- GeIr₂RuSiTi₂ (space group Cc, monoclinic), (111)-oriented surface: r2SCAN (remark: may be polar) γ_surf 2.36 J m-2
- silver metaantimonate (space group Cmcm, orthorhombic), (041)-oriented surface: r2SCAN (remark: may be polar) γ_surf 0.94 J m-2
- B₈Ti₂V (space group C2/m, monoclinic), (001)-oriented surface: r2SCAN γ_surf 2.16 J m-2
- CaMgAlPN4 (space group Pc), (110) surface: r2SCAN (remark: may be polar) γ_surf 1.42 J m-2
- LaNiGe2 (space group Cmcm), (131) surface, no spin: r2SCAN γ_surf 1.09 J m-2
- MgRu₂Zr (space group Fm3̄m, cubic), (111)-oriented surface: r2SCAN γ_surf 2.15 J m-2
- In₂O₇Ti₂ (space group Fd3̄m, cubic), (211)-oriented surface: r2SCAN (remark: perhaps lowered by a distortion) γ_surf 0.96 J m-2
- hexagonal magnesium diboride, (0001)-oriented surface: r2SCAN+rVV10 γ_surf 2.27 J m-2
- Bi₂O₃₂Sn₂₃Sr₇ (space group P1, triclinic), (11̄0)-oriented surface: r2SCAN γ_surf 0.36 J m-2
- FeGe₂Pr (space group P1̄, triclinic), (010)-oriented surface: r2SCAN γ_surf 1.01 J m-2
- Cs2Ni5Mn2Al2O14 (space group P-1), (001) surface: r2SCAN+U+rVV10 γ_surf 0.16 J m-2
- In₈MoSb₁₅Sn₃TeZn₄ (space group Pm, monoclinic), (111)-oriented surface: r2SCAN+rVV10 γ_surf 0.66 J m-2
- langasite-type calcium gallogermanate, (112̄1)-oriented surface: r2SCAN (remark: may be polar) γ_surf 1.21 J m-2
- Hf₂NiRuSb₂ (space group I4̄2d, tetragonal), (100)-oriented surface, no spin: r2SCAN γ_surf 1.91 J m-2
- Mg11Zn4ScS16 (space group I4/mmm), (100) surface: r2SCAN γ_surf 0.50 J m-2
- IrLaO₃ScSiSr (space group P4/nmm, tetragonal), (001)-oriented surface: r2SCAN γ_surf 0.93 J m-2
- SSeSn₂ (space group P2₁/m, monoclinic), (011)-oriented surface: r2SCAN+rVV10 γ_surf 0.39 J m-2
- B₂CrMo (space group I4₁md, tetragonal), (110)-oriented surface, no spin: LDA γ_surf 3.33 J m-2
- Ag₂S₂SnTe₂Zn (space group Fmm2, orthorhombic), (010)-oriented surface: r2SCAN+rVV10 γ_surf 0.39 J m-2
- Ga₂GeP₄Zn (space group I4̄2m, tetragonal), (110)-oriented surface: r2SCAN γ_surf 0.91 J m-2
- Cd₂₃PtSe₂₄ (space group Cm, monoclinic), (100)-oriented surface: r2SCAN γ_surf 0.37 J m-2
- Hf2CBi2 (space group R-3m), (0001) surface: vdW-DF-cx γ_surf 0.20 J m-2
- GaIn₃Ir₄W₄ (space group P4̄3m, cubic), (111)-oriented surface: PBEsol γ_surf 2.05 J m-2
- PdCr2O6 (space group P2/m), (100) surface: r2SCAN γ_surf 1.36 J m-2
- CN₄Ta₅ (space group Amm2, orthorhombic), (053)-oriented surface: r2SCAN γ_surf 3.10 J m-2
- CoGa2Al (space group Cmcm), (110) surface: r2SCAN γ_surf 1.22 J m-2
- CHf₃N (space group R3m, rhombohedral), (011̄8)-oriented surface: r2SCAN γ_surf 2.04 J m-2
- CsRbC2O4 (space group Pmc21), (110) surface: r2SCAN+rVV10 γ_surf 0.30 J m-2
- wurtzite-stannite Cu₂GeMnSe₄, (110)-oriented surface: r2SCAN γ_surf 0.29 J m-2
- LiMgMnIn12Ga2As16 (space group Fmm2), (010) surface: r2SCAN+rVV10 γ_surf 0.72 J m-2
- Pt₃Sb (space group I4/mmm, tetragonal), (001)-oriented surface: r2SCAN γ_surf 1.08 J m-2
- Ni₃Rh₂ (space group Immm, orthorhombic), (013)-oriented surface: r2SCAN γ_surf 2.25 J m-2